low-density a-InGaZnO₄ model with ρ = 4.75 g·cm⁻³, Zn atom (neighbours O at 1.84, 1.87 and 2.00 Å; nearest metal Zn at 2.93 Å), sample 8, generated by quenching, no defect introduced by r2SCAN (remark: not checked against measurements; a learned potential made the glass) => initial-state ΔBE(Zn 1s) vs. the Zn mean in the defect-free film 0.53 eV